compound & space group & method & computed onset above band gap [eV] & onset of direct absorption at 10 per μm [eV] & direct absorption at 589 nm [per μm] & efficiency of an ideal solar cell 0.5 μm thick by direct absorption [%] \\
\hline
monoclinic Cd₂PbRb₂Se₄ & C2/m & r2SCAN+rVV10 shifted to the HSE06 gap & 0.62 & 3.19 & 0.00 & 7.1 \\